{"compound": "SnGaSbSe4", "system": "atomically thin sheet", "method": "WC", "remark": "doubtful", "ionization potential [eV]": 5.0}
{"compound": "InGa5Te6 (indium gallium telluride)", "system": "atomically thin sheet", "method": "PBEsol", "ionization potential [eV]": 5.0}
{"compound": "HfZrSe2Te2", "system": "sheet", "method": "BLYP", "ionization potential [eV]": 4.7}
{"compound": "WSSe", "system": "sheet", "method": "PBE0@PBE", "remark": "doubtful", "ionization potential [eV]": 6.4}